{"compound": "Rb3MnH6", "space_group": "Fm-3m", "method": "DFT-r2SCAN", "magnetization M [μB per atom]": 0.20}